DFT results

## S1 Zn1 (space group #216), As_S at the ISF on the (111) plane, defect charge of -1
DFT-r2SCAN results
Bader charge on As at the site closest to the fault plane: -0.85 e
dNN(As), site closest to fault plane: 2.337 angstrom
Q_Bader(As), far from the fault: -0.84 e
shortest interatomic distance to As at a site far from the fault: 2.333 angstrom